When the double perovskite CaSr2TeO6(001) surface (O-terminated, with 2 Sr beneath, from the bulk band edges) is calculated with DFT (r2SCAN), the electron affinity (EA) is 0.56 eV.
When the OsPr2NaO6(010) surface (P2_1/c, No. 14) (O-terminated, with O and Pr beneath, from the bulk band edges) is calculated with hybrid DFT (HSE06) (remark: 4f levels left out), the electron affinity (EA) is 3.13 eV.